DFT results

compound & system & method & remark & total spin magnetization in charge state +1 [μB] & shortest interatomic distance from the N atom to a bonded neighbour, C, charge state +1 [angstrom] & Q(N) from IAO analysis, charge state +1 [e] & largest atomic Hirshfeld spin population, on N, charge state +1 [μB] \\
\hline
N_Si substituent at a Si dangling-bond site with three C back-bonds near the SiO₂/4H-SiC(11-20) interface & 0.8 Å from interface 2, 4H-SiC side & HSE06 & one site in one model & 1 & 1.491 & 0.00 & 0.42 \\